Calculated properties

HfTi5Nb2N8 (I4/mmm) was studied in optB86b-vdW, where its DOS within ~0.4 eV of E_F equals 0.461 states/eV per atom.
Within HSE, a neutral Pt vacancy in Mg8Pt2Bi3 (Cmmm) (26-atom cell) is found to have a DOS within ~0.4 eV of E_F of 0.292 states/eV per atom.
Within r²SCAN, rhodium-site silver in RhIrHfSc (F4̄3m, #216) (1 in 8) is found to have a DOS within ~0.4 eV of E_F of 0.574 states/eV per atom.
Within BLYP, Mn₂Cr₃V₃ (Pmmm, #47) is found to have a DOS within ~0.4 eV of E_F of 0.660 states/eV per atom.
Within HISS, CuTa₈N₉ (R3m, #160) (close pair) is found to have a DOS within ~0.4 eV of E_F of 0.187 states/eV per atom.
Within r²SCAN, arsenic-site bismuth in Pt₃La₂As (Fmmm, #69) (1 in 6) is found to have a DOS within ~0.4 eV of E_F of 0.442 states/eV per atom.
A neutral missing palladium atom (site 3 of 4) in Pd₉Nb₂Y (I4/mmm, #139) (24-atom cell) was studied in HSEsol, where its DOS within ~0.4 eV of E_F equals 0.312 states/eV per atom.
Within vdW-DF2, vanadium-site lead (14-fold site) in V₆NbTa₃Si₆ (Amm2, #38) (16.7% Pb) is found to have a DOS within ~0.4 eV of E_F of 0.806 states/eV per atom.